First-principles data

We ran hybrid DFT (HSE06) on a V_O–H complex near the a-Al<sub>2</sub>O<sub>3</sub>/bixbyite In<sub>2</sub>O<sub>3</sub>(001) interface (d<sub>int</sub> = 0.1 Å (in a-Al<sub>2</sub>O<sub>3</sub>, from interface #1)) (remark: one site in one model; the passivant doesn't stay bonded at the defect; this method missed its lab check) and found that its thermodynamic charge transition level ε(+3/+1) above the valence-band maximum of bixbyite In<sub>2</sub>O<sub>3</sub> is 2.43 eV.